formula; symmetry; system; method; result; experimental value
Co4Ge; I4/m; -; r2SCAN meta-GGA; energy of formation -0.01 eV per atom; -
monoclinic Be₂GeSiAs₄; Pc; -; r²SCAN+rVV10; energy above competing phases 6 meV/atom; -
rhombohedral Hf₂GeSeS₄; R3m; -; r2SCAN meta-GGA; volume 24.6 Å³ per atom; -
rhombohedral CoIr₂B₂; R3̄m; -; r2SCAN meta-GGA; "density 14.58 g/cm³; states at Fermi level 0.44 per eV per atom"; -
CaMg4O5; I4/m; -; r2SCAN meta-GGA; "hole self-trapping energy 0.45 eV; depth of the self-trapped hole's level 1.89 eV"; -
tetragonal YCuO₂; I4/mmm; -; r²SCAN+U; volume 15.9 Å³ per atom; -
hexagonal Hf₅Ru₈Pt₁₅B₄; P6̄m2; -; r2SCAN meta-GGA; energy of formation -0.70 eV per atom; -
triclinic ThPa₃NbV₄Si₃O₂₈; P1; -; HSE06 hybrid DFT; computed band gap 4.18 eV; -
Ti4N5; P-1; -; r2SCAN meta-GGA; energy of formation -1.74 eV per atom; -
rhombohedral Y₂NiBi₂; R3m; -; HSE06+D3; energy of formation -1.02 eV per atom; -
chalcopyrite ZnGeP2; I-42d; -; HSE06 with spin-orbit coupling; computed band gap 1.87 eV; band gap 2.1 eV (single crystal, 300 K)
monoclinic CuMg₅Sn₁₁TaO₃₀(010) slab; Cm; -; r2SCAN meta-GGA; work function 4.21 eV; -
6H-SiC; P63mc; -; HSE06 hybrid DFT; computed least direct gap 4.12 eV; SiC (cubic, F-43m): smallest direct gap 6.0 eV (300 K)
monoclinic CaNi₃Zn₈; C2; slab: large; r2SCAN meta-GGA; "adsorption energy of C by r2SCAN 2.69 eV; adsorption energy of O by r2SCAN -0.89 eV; adsorption energy of C less that of O by r2SCAN 3.58 eV"; -
BaLu2Hf4S12; P-1; -; r²SCAN+rVV10; energy of formation -2.03 eV per atom; -
tetragonal ThCr₄C₄; I4/m; neutral vacancy on the C sublattice (V(C)); r2SCAN meta-GGA; change of the net moment by a vacancy 1.8 μB; -